Computed values

interstitial H in amorphous InGaZnO4 (cooled at 270 K/ps) by HISS (remark: a learned potential made the glass; not checked against measurements; leaves out levels buried in the valence band; some of its traps are shallow in r2SCAN, and may ionise in a larger cell) → standard deviation over sites of the filled Kohn-Sham defect level (charge -1, as a hydroxyl beside two trapped electrons) 0.54 eV
O vacancy holding one H in amorphous Ga-Zn oxide (Ga:Zn = 1:2) by HSE06 (relaxed in HSE06) (remark: a learned potential made the glass; not checked against measurements; leaves out levels buried in the valence band; some of its traps are shallow in r2SCAN, and may ionise in a larger cell) → standard deviation over sites of the occupied Kohn-Sham defect level, charge -1 0.38 eV
H_O defect, a single H in place of O, in a-Ga₂O₃ by HSE06 (relaxed in HSE06) (remark: a learned potential made the glass; not checked against measurements; leaves out levels buried in the valence band) → standard deviation over sites of the occupied Kohn-Sham defect level, charge -1 0.49 eV
oxygen vacancy in amorphous In–Ga–Zn–O (In:Ga:Zn = 1:2:1) by HISS (remark: a learned potential made the glass; leaves out levels buried in the valence band) → standard deviation over sites of the occupied Kohn-Sham defect level, charge 0 0.39 eV
V_O in amorphous In-Ga-O (In:Ga = 1:2 at. ratio) by HSE06 (relaxed in HSE06) (remark: a learned potential made the glass; probably too shallow; leaves out levels buried in the valence band; some of its traps are shallow in r2SCAN, and may ionise in a larger cell) → standard deviation over sites of the occupied Kohn-Sham defect level, charge 0 0.41 eV